compound, system, theory, length of the newly formed Si–O bond in the product [Å], length of the newly formed Si–H bond in the product [Å]
(110) surface of silicon with every outermost atom terminated by a single hydrogen atom, "etch step (*Si)(*SiH)2Si(CH3) + H2O(g) → (*Si)(*SiH)Si(CH3)(OH) + *SiH2 (H2O breaking the Si-Si chain bond), 1.25 nm² surface cell", r2SCAN+rVV10, 1.69, 1.50